DFT results

1. the aqueous cleavage of the Si-O bond of Si-OH at a corner of the cube Si8O12, whose other corners bear H (a cluster model of SiO2) by water (helped by H3PO4), 3 further explicit waters, etchant at 1 mol/L, associative path: ωB97M-V/SMD//B3LYP-D4 (remark: this method missed its lab check; a structure keeps a stray imaginary mode) electronic energy of the intermediate adduct with respect to the isolated reactants -5.2 kJ mol⁻¹
2. Y–O bond cleavage in YCl2(H2O)-OY(OH)2(H2O) (a cluster model of Y2O3) by HCl in aqueous solution, microsolvated by 3 additional H2O, c(preassociated etchant) = 1 mol/L, entering ligand first adds to the metal center: ωB97M-V/SMD//B3LYP-D4 (remark: this method missed its lab check; includes the metal's uptake of water; the metal may hold too few waters; forms with a further bridge, which can be much lower, were left out) electronic energy, with respect to the isolated reactants, of the intermediate with the bond unbroken and a new group other than H2O bound to the metal centre -230.0 kJ mol⁻¹, electronic energy of the second transition state (Y–O bond breaking) with respect to the isolated reactants -164.6 kJ mol⁻¹
3. aqueous reaction Y(OH)2(H2O)-OSi(OH)3 + HF (Y–O cleavage, Y silicate cluster model), with 3 extra explicit water molecules and 1 M etchant, route where the new group first attaches to the metal: ωB97M-V/SMD//B3LYP-D4 (remark: this method missed its lab check; includes the metal's uptake of water; the metal may hold too few waters; forms with a further bridge, which can be much lower, were left out) electronic energy, with respect to the isolated reactants, of the intermediate with the bond unbroken and a new group other than H2O bound to the metal centre -171.5 kJ mol⁻¹, electronic energy of the second transition state (Y–O bond breaking) with respect to the isolated reactants -135.2 kJ mol⁻¹